Calculated properties

## amorphous ternary oxide containing indium and gallium in a mole ratio of 3 to 1, O atom (bonded to 4 In; 2.88 Å from the defect) at interstitial H (charge -1; as a hydroxyl; nearest metals In at 2.6 Å, In at 2.6 Å, In at 2.7 Å, In at 2.7 Å and In at 3.1 Å)
DFT (r2SCAN) results
remark: such values missed their lab check; a learned potential made the glass; metals trap two of the electrons, and in HSE06 such forms are almost never as stable as charge +1; includes a lasting rearrangement of the glass
quadrupole coupling C_Q of ¹⁷O: 3.94 MHz
field-gradient asymmetry η: 0.45

## amorphous ternary oxide containing indium and gallium in a mole ratio of 1 to 1, O atom (bonded to 3 Ga; 3.35 Å from the defect) at an O vacancy (charge +2; the missing O was bonded to 4 In; nearest metals In at 2.1 Å, In at 2.2 Å, In at 2.2 Å, In at 2.2 Å and Ga at 3.4 Å)
HSE06 on r²SCAN geometries results
remark: such values missed their lab check; a learned potential made the glass
quadrupole coupling C_Q of ¹⁷O: 5.49 MHz

## amorphous multicomponent oxide with In, Ga and Zn cations in a mole ratio of 2:3:1, O atom (bonded to 1 In and 2 Ga at 1.88 to 2.15 Å), sample 8, generated by quenching, no defect introduced
r²SCAN with semicore states results
remark: such values missed their lab check; a learned potential made the glass
quadrupole coupling C_Q of ¹⁷O: 5.47 MHz

## amorphous multicomponent oxide with In, Ga and Zn cations in a mole ratio of 1:2:1, O atom (bonded to 1 In, 2 Ga and 1 Zn; 3.60 Å from the defect) at an O vacancy (charge 0; the missing O was bonded to 1 In and 2 Zn; nearest metals Zn at 1.6 Å, In at 1.6 Å, Zn at 1.9 Å, Ga at 3.4 Å and Ga at 3.6 Å)
LAK on r²SCAN geometries results
remark: such values missed their lab check; a learned potential made the glass; the sign means little, as η is near 1
quadrupole coupling C_Q of ¹⁷O: -2.47 MHz

## amorphous ternary oxide containing gallium and zinc in a mole ratio of 5 to 1, O atom (neighbours Ga at 1.80 Å (which has 4 O), Ga at 1.84 Å (3 O); 2.34 Å from the defect) at an O vacancy (charge 0; the missing O was bonded to 3 Ga; nearest metals Ga at 1.2 Å, Ga at 1.7 Å, Ga at 2.6 Å, Ga at 3.1 Å and Ga at 3.1 Å)
DFT (r2SCAN) results
remark: such values missed their lab check; a learned potential made the glass; includes a lasting rearrangement of the glass
quadrupole coupling C_Q of ¹⁷O: 5.35 MHz
field-gradient asymmetry η: 0.77

## amorphous ternary oxide containing indium and zinc in a mole ratio of 5 to 1, O atom (bonded to 4 In; 3.06 Å from the defect) at an O vacancy (charge +2; the missing O was bonded to 3 In; nearest metals In at 2.3 Å, In at 2.5 Å, In at 2.8 Å, In at 3.2 Å and In at 3.2 Å)
LAK on r²SCAN geometries results
remark: such values missed their lab check; a learned potential made the glass; the sign means little, as η is near 1
quadrupole coupling C_Q of ¹⁷O: 2.15 MHz

## amorphous ternary oxide containing indium and zinc in a mole ratio of 1 to 3, O atom (bonded to 4 Zn; 2.66 Å from the defect) at interstitial H (charge -1; as a hydroxyl; nearest metals Zn at 2.3 Å, Zn at 2.4 Å, Zn at 2.5 Å, Zn at 2.5 Å and Zn at 2.5 Å)
LAK on r²SCAN geometries results
remark: such values missed their lab check; a learned potential made the glass; it may ionize in a larger cell; metals trap two of the electrons, and in HSE06 such forms are almost never as stable as charge +1
quadrupole coupling C_Q of ¹⁷O: 1.87 MHz

## amorphous ternary oxide containing gallium and zinc in a mole ratio of 2 to 1, O atom (bonded to 2 Ga and 1 Zn; 2.84 Å from the defect) at an O vacancy with two H 3.4 and 5.8 Å away (charge +2; as one H on metal and a hydroxyl; the missing O was bonded to 2 Ga and 1 Zn; the metals nearest to the vacant site are Ga at 1.7 Å, Ga at 2.0 Å, Zn at 2.2 Å, Ga at 3.3 Å and Zn at 3.4 Å)
HSE06 on r²SCAN geometries results
remark: such values missed their lab check; a learned potential made the glass; includes a lasting rearrangement of the glass
quadrupole coupling C_Q of ¹⁷O: 6.03 MHz

## amorphous ternary oxide containing indium and zinc in a mole ratio of 1 to 2, O atom (bonded to 2 In and 2 Zn; 3.90 Å from the defect) at interstitial H (charge -1; as a hydroxyl; nearest metals Zn at 2.3 Å, Zn at 2.5 Å, In at 2.6 Å, In at 2.6 Å and In at 2.8 Å)
HSE06 on r²SCAN geometries results
remark: such values missed their lab check; a learned potential made the glass; it may ionize in a larger cell; metals trap two of the electrons, and in HSE06 such forms are almost never as stable as charge +1; includes a lasting rearrangement of the glass
quadrupole coupling C_Q of ¹⁷O: 2.87 MHz

## amorphous Ga$_2$O$_3$, O atom (bonded to 2 Ga; to 3 Ga without the defect; 1.47 Å from the defect) at interstitial H (charge -1; as a hydroxyl; nearest metals Ga at 2.4 Å, Ga at 2.5 Å, Ga at 2.6 Å, Ga at 2.6 Å and Ga at 2.9 Å)
LAK on r²SCAN geometries results
remark: such values missed their lab check; a learned potential made the glass; metals trap two of the electrons; includes a lasting rearrangement of the glass
quadrupole coupling C_Q of ¹⁷O: -5.62 MHz

## amorphous ternary oxide containing indium and gallium in a mole ratio of 1 to 5, O atom (bonded to 1 In and 2 Ga; 2.90 Å from the defect) at an O vacancy holding one H (charge -1; as H on metal; the missing O was bonded to 1 In and 2 Ga; nearest metals Ga at 1.4 Å, Ga at 1.6 Å, In at 2.4 Å, Ga at 2.8 Å and Ga at 3.4 Å)
LAK on r²SCAN geometries results
remark: such values missed their lab check; a learned potential made the glass; metals trap two of the electrons, and in HSE06 such forms are almost never as stable as charge +1
quadrupole coupling C_Q of ¹⁷O: 5.59 MHz

## amorphous InGaZnO$_4$, O atom (bonded to 3 In; 2.90 Å from the defect) at an O vacancy holding one H (charge -1; as H on metal; the missing O was bonded to 3 In and 1 Zn; nearest metals In at 1.7 Å, Zn at 1.7 Å, In at 2.1 Å, In at 2.5 Å and Ga at 3.6 Å)
HSE06 on r²SCAN geometries results
remark: such values missed their lab check; a learned potential made the glass; it may ionize in a larger cell; metals trap two of the electrons, and in HSE06 such forms are almost never as stable as charge +1
quadrupole coupling C_Q of ¹⁷O: 5.12 MHz

## amorphous ternary oxide containing indium and gallium in a mole ratio of 1 to 2, O atom (bonded to 2 In and 2 Ga at 1.96 to 2.26 Å), sample 3, generated by quenching, no defect introduced
r²SCAN with semicore states results
remark: such values missed their lab check; a learned potential made the glass
quadrupole coupling C_Q of ¹⁷O: 3.97 MHz

## amorphous multicomponent oxide with In, Ga and Zn cations in a mole ratio of 3:2:1, O atom (bonded to 2 In and 1 Ga at 1.80 to 2.18 Å), sample 8, generated by quenching, no defect introduced
LAK on r²SCAN geometries results
remark: such values missed their lab check; a learned potential made the glass
quadrupole coupling C_Q of ¹⁷O: 4.93 MHz

## amorphous In-Ga-Zn oxide (In:Ga:Zn = 4:1:1), O atom (bonded to 4 In; 3.85 Å from the defect) at interstitial H (charge -1; as H on metal; nearest metals Ga at 1.6 Å, In at 2.8 Å, In at 3.1 Å, In at 3.3 Å and Ga at 3.3 Å)
HSE06 on r²SCAN geometries results
remark: such values missed their lab check; a learned potential made the glass; usually not the lowest form at this charge
quadrupole coupling C_Q of ¹⁷O: 2.01 MHz

## amorphous In-Ga-Zn oxide (In:Ga:Zn = 2:1:3), O atom (bonded to 2 In and 2 Zn at 1.97 to 2.23 Å), defect-free, quenched sample 5
LAK on r²SCAN geometries results
remark: such values missed their lab check; a learned potential made the glass; the sign means little, as η is near 1
quadrupole coupling C_Q of ¹⁷O: -1.05 MHz

## amorphous multicomponent oxide with In, Ga and Zn cations in a mole ratio of 1:1:4, O atom (bonded to 4 Zn; 3.63 Å from the defect) at an O vacancy (charge +2; the missing O was bonded to 1 Ga and 3 Zn; nearest metals Ga at 1.8 Å, Zn at 2.0 Å, Zn at 2.3 Å, Zn at 2.5 Å and Ga at 2.9 Å)
LAK on r²SCAN geometries results
remark: such values missed their lab check; a learned potential made the glass
quadrupole coupling C_Q of ¹⁷O: 2.14 MHz

## amorphous In$_2$O$_3$, O atom (bonded to 3 In at 1.99 to 2.11 Å), sample 7, generated by quenching, no defect introduced
r²SCAN with semicore states results
remark: such values missed their lab check; a learned potential made the glass
quadrupole coupling C_Q of ¹⁷O: 5.63 MHz

## amorphous In-Ga-Zn oxide (In:Ga:Zn = 10:1:1), O atom (bonded to 2 In and 1 Ga; 3.18 Å from the defect) at an O vacancy (charge 0; the missing O was bonded to 2 In, 1 Ga and 1 Zn; nearest metals In at 1.4 Å, Ga at 1.7 Å, In at 2.5 Å, Zn at 2.6 Å and In at 3.5 Å)
LAK on r²SCAN geometries results
remark: such values missed their lab check; a learned potential made the glass
quadrupole coupling C_Q of ¹⁷O: 4.73 MHz

## amorphous multicomponent oxide with In, Ga and Zn cations in a mole ratio of 5:1:3, O atom (bonded to 2 In, 1 Ga and 1 Zn at 1.86 to 2.29 Å), sample 6, generated by quenching, no defect introduced
r²SCAN with semicore states results
remark: such values missed their lab check; a learned potential made the glass; the sign means little, as η is near 1
quadrupole coupling C_Q of ¹⁷O: -2.73 MHz

## amorphous Ga-Zn oxide (Ga:Zn = 1:5), O atom (bonded to 1 Ga and 3 Zn; 3.74 Å from the defect) at an O vacancy (charge 0; the missing O was bonded to 2 Ga and 1 Zn; nearest metals Ga at 1.5 Å, Ga at 1.5 Å, Zn at 2.1 Å, Zn at 3.0 Å and Zn at 3.4 Å)
DFT (r2SCAN) results
remark: such values missed their lab check; a learned potential made the glass; the sign means little, as η is near 1
quadrupole coupling C_Q of ¹⁷O: -2.32 MHz
field-gradient asymmetry η: 1

## amorphous ternary oxide containing indium and zinc in a mole ratio of 1 to 5, O atom (bonded to 4 Zn; 2.96 Å from the defect) at an O vacancy holding two H (charge 0; as two H on metals; the missing O was bonded to 2 In and 2 Zn; nearest metals Zn at 1.9 Å, In at 2.2 Å, In at 2.5 Å, Zn at 2.7 Å and Zn at 3.6 Å)
DFT (r2SCAN) results
remark: such values missed their lab check; a learned potential made the glass; the sign means little, as η is near 1
quadrupole coupling C_Q of ¹⁷O: 1.15 MHz
field-gradient asymmetry η: 0.90

## amorphous multicomponent oxide with In, Ga and Zn cations in a mole ratio of 1:1:2, O atom (bonded to 1 In and 3 Zn; 2.94 Å from the defect) at interstitial H (charge -1; as H on metal; nearest metals Ga at 1.7 Å, In at 1.9 Å, Zn at 2.8 Å, Zn at 2.9 Å and Zn at 3.2 Å)
DFT (r2SCAN) results
remark: such values missed their lab check; a learned potential made the glass; usually not the lowest form at this charge
quadrupole coupling C_Q of ¹⁷O: 2.10 MHz
field-gradient asymmetry η: 0.52

## amorphous ternary oxide containing indium and zinc in a mole ratio of 2 to 1, O atom (bonded to 3 In and 1 Zn at 1.94 to 2.35 Å) (the lower in coupling of 2 such), sample 3, generated by quenching, no defect introduced
LAK on r²SCAN geometries results
remark: such values missed their lab check; a learned potential made the glass
quadrupole coupling C_Q of ¹⁷O: 0.55 MHz

## amorphous multicomponent oxide with In, Ga and Zn cations in a mole ratio of 1:3:6, O atom (bonded to 2 Ga and 1 Zn; 2.64 Å from the defect) at an O vacancy holding one H (charge -1; as H on metal; the missing O was bonded to 1 Ga and 3 Zn; nearest metals Zn at 1.7 Å, Ga at 1.8 Å, Zn at 2.1 Å, Zn at 2.1 Å and Ga at 3.4 Å)
HSE06 on r²SCAN geometries results
remark: such values missed their lab check; a learned potential made the glass; it may ionize in a larger cell; metals trap two of the electrons, and in HSE06 such forms are almost never as stable as charge +1
quadrupole coupling C_Q of ¹⁷O: 4.76 MHz

## amorphous ternary oxide containing gallium and zinc in a mole ratio of 1 to 2, O atom (bonded to 3 Ga; 2.82 Å from the defect) at an O vacancy holding one H (charge +1; as H on metal; the missing O was bonded to 2 Ga and 1 Zn; nearest metals Ga at 2.1 Å, Zn at 2.3 Å, Ga at 2.4 Å, Ga at 3.0 Å and Zn at 3.2 Å)
LAK on r²SCAN geometries results
remark: such values missed their lab check; a learned potential made the glass; includes a lasting rearrangement of the glass
quadrupole coupling C_Q of ¹⁷O: 5.86 MHz

## amorphous multicomponent oxide with In, Ga and Zn cations in a mole ratio of 3:1:1, O atom (bonded to 4 In; 3.20 Å from the defect) at an O vacancy (charge 0; the missing O was bonded to 4 In; nearest metals In at 1.8 Å, In at 2.1 Å, In at 2.4 Å, In at 2.6 Å and In at 3.8 Å)
HSE06 on r²SCAN geometries results
remark: such values missed their lab check; a learned potential made the glass
quadrupole coupling C_Q of ¹⁷O: 2.87 MHz

## amorphous Ga-Zn oxide (Ga:Zn = 1:1), O atom (bonded to 3 Ga and 1 Zn; 2.46 Å from the defect) at an O vacancy holding one H (charge -1; as H on metal; the missing O was bonded to 1 Ga and 3 Zn; nearest metals Zn at 1.7 Å, Zn at 1.9 Å, Ga at 2.2 Å, Zn at 2.6 Å and Ga at 3.2 Å)
DFT (r2SCAN) results
remark: such values missed their lab check; a learned potential made the glass; metals trap two of the electrons
quadrupole coupling C_Q of ¹⁷O: 2.78 MHz
field-gradient asymmetry η: 0.86

## amorphous In-Ga oxide (In:Ga = 2:1), O atom (bonded to 1 In and 2 Ga; 3.04 Å from the defect) at an O vacancy holding one H (charge -1; as H on metal; the missing O was bonded to 1 In and 2 Ga; nearest metals Ga at 1.8 Å, Ga at 2.0 Å, In at 2.4 Å, Ga at 2.8 Å and In at 3.1 Å)
LAK on r²SCAN geometries results
remark: such values missed their lab check; a learned potential made the glass; it may ionize in a larger cell; metals trap two of the electrons, and in HSE06 such forms are almost never as stable as charge +1
quadrupole coupling C_Q of ¹⁷O: 4.88 MHz

## amorphous multicomponent oxide with In, Ga and Zn cations in a mole ratio of 1:4:1, O atom (bonded to 2 In, 1 Ga and 1 Zn; to 1 In, 1 Ga and 1 Zn without the defect; 3.78 Å from the defect) at an O vacancy holding one H (charge -1; as H on metal; the missing O was bonded to 1 In and 2 Ga; nearest metals In at 1.7 Å, Ga at 1.9 Å, Ga at 1.9 Å, Ga at 3.2 Å and Ga at 3.6 Å)
LAK on r²SCAN geometries results
remark: such values missed their lab check; a learned potential made the glass; metals trap two of the electrons, and in HSE06 such forms are almost never as stable as charge +1
quadrupole coupling C_Q of ¹⁷O: -2.94 MHz

## amorphous In-Zn oxide (In:Zn = 1:1), O atom (bonded to 3 In; to 3 In and 1 Zn without the defect; 2.33 Å from the defect) at an O vacancy (charge +2; the missing O was bonded to 4 In; nearest metals In at 1.7 Å, In at 2.5 Å, In at 2.7 Å, In at 2.7 Å and Zn at 3.5 Å)
LAK on r²SCAN geometries results
remark: such values missed their lab check; a learned potential made the glass; the structure isn't a minimum in HSE06
quadrupole coupling C_Q of ¹⁷O: 5.34 MHz

## amorphous multicomponent oxide with In, Ga and Zn cations in a mole ratio of 2:1:1, O atom (bonded to 3 In and 1 Zn; 3.64 Å from the defect) at interstitial H (charge +1; as a hydroxyl; nearest metals In at 2.5 Å, In at 2.5 Å, Ga at 2.5 Å, Ga at 2.5 Å and In at 2.9 Å)
HSE06 on r²SCAN geometries results
remark: such values missed their lab check; a learned potential made the glass
quadrupole coupling C_Q of ¹⁷O: -2.38 MHz